At the r2SCAN ΔSCF level, an interstitial copper atom in monoclinic HfO₂ (charge +1, atom: Cu with 4 O at 1.91 to 2.44 Å and 4 Hf at 2.57 to 2.84 Å, part of the defect) (remark: such values missed their lab check, which had only other elements) shows a core-level Cu 2p binding-energy shift (relative to Cu on Hf's site at charge -3) of 3.23 eV, an initial-state part of the Cu 2p shift (relative to Cu on Hf's site at charge -3) of 3.59 eV and a final-state (screening) part of the Cu 2p shift (relative to Cu on Hf's site at charge -3) of -0.36 eV.